DFT results

compound & space group & case & method & remark & surface energy [J/m2] & experiment \\
\hline
CaO & P63/mmc & (10-10) surface, 10.3 Å film & LDA & doubtful: it includes the strain energy of another functional's geometry & 0.89 & CaO (Fm-3m): mean surface energy 1.31 J/m² (298 K, surface enthalpy) \\